First-principles data

Calculations on trigonal EuMg2Sb2 in P-3m1 with r2SCAN+rVV10 shifted to the HSE06 gap yield a computed optical absorption onset relative to E_g of 0.72 eV, a photon energy at which the direct absorption coefficient reaches 10 μm⁻¹ of 1.75 eV, a linear absorption coefficient (direct transitions, 589 nm) of 9.6 per μm and a photovoltaic efficiency limit of a 0.5 μm film from direct optical transitions of 14.0 %.
With r2SCAN+rVV10 shifted to the HSE06 gap, we obtain for orthorhombic K2MoOS3 in Pnma a computed optical absorption onset relative to E_g of 0.11 eV, a photon energy at which the direct absorption coefficient reaches 10 μm⁻¹ of 2.94 eV, a linear absorption coefficient (direct transitions, 589 nm) of 0.00 per μm and a photovoltaic efficiency limit of a 0.5 μm film from direct optical transitions of 11.1 %.
Calculations on orthorhombic GeOSe in I212121 with r2SCAN shifted to the HSE06 gap yield a computed optical absorption onset relative to E_g of 0.88 eV, a photon energy at which the direct absorption coefficient reaches 10 μm⁻¹ of 3.77 eV, a linear absorption coefficient (direct transitions, 589 nm) of 0.00 per μm and a photovoltaic efficiency limit of a 0.5 μm film from direct optical transitions of 1.5 %.
Calculations on NaCu2F6 in C2/m with r2SCAN shifted to the HSE06 gap yield a computed optical absorption onset relative to E_g of 0.11 eV, a photon energy at which the direct absorption coefficient reaches 10 μm⁻¹ of 1.04 eV, a linear absorption coefficient (direct transitions, 589 nm) of 0.00 per μm and a photovoltaic efficiency limit of a 0.5 μm film from direct optical transitions of 17.2 %.